Q: What does r2SCAN give for cubic Ag<sub>3</sub>Sn<sub>2</sub>Ge<sub>3</sub>P<sub>6</sub> (space group I-43m, #217)?
A: The computed smallest direct gap is 0.35 eV and the computed SOC-corrected band gap is 0.32 eV.

Q: What does r2SCAN give for double perovskite Sr<sub>2</sub>TmRuO<sub>6</sub> (remark: 4f levels left out)?
A: The computed smallest direct gap is 1.24 eV.

Q: What does r2SCAN+rVV10 give for K3CuSe2 (space group R-3c)?
A: The computed smallest direct gap is 2.36 eV.

Q: What does r2SCAN give for tetragonal TlSb<sub>4</sub>F<sub>13</sub> (space group I-4, #82)?
A: The computed smallest direct gap is 5.51 eV and the computed SOC-corrected band gap is 5.11 eV.